DFT-PBEsol run on KGeVCl6 (space group No. 5), two-up, two-down spin sequence (remark: doubtful) finished: energy relative to the ferromagnetically initialized solution = 81.89 meV per V atom
LDA (VWN) run on rutile VO2 (space group P42/mnm), spins up-down-up-down finished: energy relative to the ferromagnetically initialized solution = 21.73 meV per V atom
DFT-PBEsol run on VPbO2 (space group R-3m), spins up-up-down-down (remark: doubtful) finished: energy relative to the ferromagnetically initialized solution = 71.73 meV per V atom